1. triclinic C9H8N2S5 (No. 2): HSE06 hybrid DFT calculated smallest valence-to-conduction band separation at the same k-point 2.87 eV, calculated SOC-corrected band gap 2.82 eV
2. tetragonal AcAuGa6 (No. 123): r2SCAN meta-GGA total DOS at the Fermi energy calculated with SOC 0.22 per eV per atom
3. rhombohedral Li2Pt3Sb2 (No. 160): r2SCAN meta-GGA total DOS at the Fermi energy calculated with SOC 0.45 per eV per atom
4. tetragonal TiV5Mn4 (No. 123): r2SCAN + spin-orbit coupling magnetic anisotropy energy density -0.21 MJ/m³, magnetocrystalline anisotropy energy -0.020 meV per magnetic atom, net spin magnetization 0.09 T
5. tetragonal CrRhAl5 (No. 123): r2SCAN meta-GGA DOS at the Fermi level 0.34 per eV per atom
6. monoclinic Ta3WSe8 (No. 8): HSE06 hybrid DFT magnitude of the largest Ta magnetic moment within atomic spheres 0.27 μB
7. orthorhombic SbCl3 (No. 62): r2SCAN+rVV10 energy above hull (E_hull) 0.0 meV/atom, cohesive energy of the solid 2.78 eV per atom, ρ_calc 3.35 g/cm^3, DFT+SOC formation energy -1.091 eV per atom [experiment: cohesive energy 2.61 eV per atom (heats of formation), density 3.06 g/cm³ (orthorhombic, 298 K), formation enthalpy -382 kJ/mol (298 K)]
8. CaCO3 (P-1): r2SCAN meta-GGA elastic tensor component C44 22.6 GPa, elastic tensor component C55 29.6 GPa, elastic tensor component C66 55.8 GPa, elastic tensor component C14 -6.8 GPa, elastic tensor component C15 11.3 GPa, elastic tensor component C16 -5.5 GPa
9. orthorhombic BaCaZn3 (No. 63): r2SCAN meta-GGA elastic tensor component C11 33.9 GPa, elastic tensor component C12 25.2 GPa, elastic tensor component C13 27.2 GPa, elastic tensor component C22 41.8 GPa, elastic tensor component C23 34.2 GPa, elastic tensor component C33 47.7 GPa
10. CrAs (P63/mmc): r2SCAN meta-GGA interband ε_2 averaged over 800–2500 nm 20
11. tetragonal MgSnSb2 (No. 122): r2SCAN+rVV10 B/G ratio 2.33, longitudinal wave velocity 3.76 km/s, transverse speed of sound 1.96 km/s, v_m 2.20 km/s, Debye characteristic temperature 201 K, minimum lattice thermal conductivity κ_min 0.41 W/(m·K)
12. rhombohedral LiAg2LaCl6 (No. 146): r2SCAN+rVV10 shifted to the HSE06 gap refractive index for 589 nm light polarised normal to the c axis 1.89, refractive index n_c at 589 nm 1.88
13. monoclinic LaAuOSe (No. 4): r2SCAN+rVV10 splitting of the top two valence bands 0.01 eV
14. monoclinic Tl6Te3S (No. 12): r2SCAN+rVV10 nearest-neighbour Tl–S distance 2.83 angstrom, minimum Te–Te interatomic distance 3.00 angstrom
15. Mg13Al16 (I-43m): r2SCAN meta-GGA mean atoms-in-molecules (AIM) basin volume for Mg 7.6 Å3, mean atoms-in-molecules (AIM) basin volume for Al 28.6 Å3
16. tetragonal SrRu2AsP (No. 107): r2SCAN meta-GGA ε″ (interband, 0.5 eV) 13, ε″ (interband, 0.75 eV) 11, ε″ (interband, 1 eV) 12, ε″ (interband, 1.25 eV) 11, ε″ (interband, 1.5 eV) 19, ε″ (interband, 2 eV) 13
17. tetragonal La2AgO2 (No. 139): r2SCAN meta-GGA plasma energy ħω_p 3.06 eV, Fermi velocity v_F (rms) 5.13 ×10⁵ m/s, λ × ρ_0 27.2 ×10⁻¹⁶ Ω m², minimum plasma frequency 0.54 eV, plasma frequency along the direction where it is highest 3.73 eV, ρ × λ (best axis) 18.3 ×10⁻¹⁶ Ω m²
18. BaAgP3O9 (P212121): r2SCAN meta-GGA electron density-of-states effective mass 0.55 m_e, conduction-band effective DOS at room temperature 1e+19 per cm³, energy difference between the first and second conduction bands 0.71 eV, effective mass of holes 36 m_e, DOS effective mass m*_DOS (holes) 20 m_e, 300 K effective density of valence-band states N_V 2.3e+21 per cm³
19. tetragonal La2NiBi4 (No. 115): r2SCAN+rVV10 plasma energy ħω_p 3.79 eV, Fermi velocity v_F (rms) 5.33 ×10⁵ m/s, λ × ρ_0 19.9 ×10⁻¹⁶ Ω m², minimum plasma frequency 1.31 eV, plasma frequency along the direction where it is highest 4.54 eV, ρ × λ (best axis) 14.0 ×10⁻¹⁶ Ω m²
20. orthorhombic BaSrHgSb2 (No. 36): r2SCAN meta-GGA r²SCAN energy gap without spin-orbit interaction 0.39 eV
21. monoclinic Sr2Cu2Ga3 (No. 12): r2SCAN meta-GGA abs(C_Q) for Cu 27.0 MHz, highest NQR transition frequency for Cu 13.8 MHz
22. cubic TiW7 (No. 229): r2SCAN meta-GGA (remark: metallic, and in good metals electrons carry most of the heat) κ_e (Wiedemann–Franz, 300 K) 130 W/(m·K), B/G ratio 2.22, longitudinal wave velocity 5.19 km/s, transverse speed of sound 2.75 km/s, v_m 3.08 km/s, Debye characteristic temperature 365 K, minimum lattice thermal conductivity κ_min 0.94 W/(m·K)
23. orthorhombic CsK2CuS2 (No. 58): r2SCAN+rVV10 principal EFG component V_zz at the S site 4.09 ×10²¹ V/m², quadrupole asymmetry parameter for sulfur 0.08, abs(C_Q) for S 6.86 MHz, highest NQR transition frequency for S 3.43 MHz
24. rhombohedral Na3(CO3)F (No. 167): r2SCAN meta-GGA principal EFG component V_zz at the Na site -0.83 ×10²¹ V/m², quadrupole asymmetry parameter for sodium 0.57, abs(C_Q) for Na 2.08 MHz, highest NQR transition frequency for Na 1.09 MHz, principal EFG component V_zz at the C site 3.09 ×10²¹ V/m², quadrupole asymmetry parameter for carbon 0.00